Calculated properties

According to PW91, BiCuCa2O4 (P4/mmm, tetragonal) has a DOS near EF (about ±0.2 eV) of 0.200 states/eV per atom.